Simulation summary

According to LDA+U, a (001)-oriented GeHfO₈Ti₂ surface (space group #71) (9.8 Å thick) has an E_vac − E_VBM of 7.18 eV.

At the BEEF-vdW level, Ni₃Pt₃Ti₂ (space group #47) (remark: doubtful: the average over energy may be far from the value at the Fermi level itself, and can even change the other way) shows a mean density of states in a window of roughly ±0.4 eV centred on EF of 0.666 states/eV per atom.

According to DFT (PBEsol), germanium-site gallium in GeNbNi (space group #139) (1 of 10 replaced) has an energy of substitution of 0.45 eV.

At the r²SCAN+SOC level, InLaPd (space group #189) (remark: doubtful: it includes the strain energy of another functional's geometry) shows a formation energy from the elements of -0.89 eV/atom.